DFT results

We ran harmonic transition-state theory on RPBE//rev-vdW-DF2 on Al(CH₃)₃I* + MoO₂I* → Al(CH₃)₂I* + MoO₂(CH₃)I* on Mo(321) (remark: only an estimate, as no saddle converged; further bonds break past the saddle) and found that its log10 of the forward rate constant in s⁻¹ (200 °C, per site at unit coverages) is -4.6, its log10 of the forward rate constant in s⁻¹ (300 °C, per site at unit coverages) is -1.8, its log10 of the forward rate constant in s⁻¹ (400 °C, per site at unit coverages) is 0.3 and its log10 of the backward rate constant in s⁻¹ (300 °C, per site at unit coverages) is -8.5.
When CH₂C(O)CHC(CH)O* → CH₂C(O)CHC(C)O* + H* on Ru(10-11) is calculated with harmonic transition-state theory on r²SCAN+rVV10//rev-vdW-DF2 (remark: the same calculation in rev-vdW-DF2 missed its lab check on barriers), the log10 of the forward rate constant in s⁻¹ (200 °C) is 9.4, the log10 of the forward rate constant in s⁻¹ (300 °C) is 10.1, the log10 of the forward rate constant in s⁻¹ (400 °C) is 10.6 and the log10 of the backward rate constant in s⁻¹ (300 °C, per site at unit coverages) is 4.5.